Simulation summary

Y₂Se₂Te (P3̄m1) was studied in MACE-MPA-0 (machine-learned potential), where its ΔHf equals -1.67 eV/atom.
Ru₂Rh₂Co (Immm) was studied in rMS-RPBEl (remark: doubtful: it includes the strain energy of another functional's geometry), where its ΔHf equals 0.08 eV/atom.
AgInSn2 (P4/mmm) was studied in AM05, where its ΔHf equals 0.00 eV/atom.
Hf2IrCo3 (R-3m) was studied in PET-OMat-S (machine-learned potential), where its ΔHf equals -0.52 eV/atom.
PbSiP₂ (I4̄2d) was studied in LAK (remark: doubtful: it includes the strain energy of another functional's geometry), where its ΔHf equals -0.05 eV/atom.
Mg₂CdZnS₄ (P4̄2m) was studied in LDA, where its ΔHf equals -1.15 eV/atom.
TaMoNiAl (F-43m) was studied in LDA, where its ΔHf equals -0.15 eV/atom.
Ti₄Ni₄In₂BiSb (I4̄) was studied in HSE06, where its ΔHf equals -0.47 eV/atom.
Y₃Au₂Si (P4/mmm) was studied in PBEsol, where its ΔHf equals -0.77 eV/atom.
Within SOGGA, Ba2CN2BrI (Cm) is found to have a ΔHf of -1.42 eV/atom.
Within rSCAN, Zn4S2SeTe (I-4) is found to have a ΔHf of -0.81 eV/atom.
BaCaZn2Cd2 (P-3m1) was studied in r2SCAN, where its ΔHf equals -0.30 eV/atom.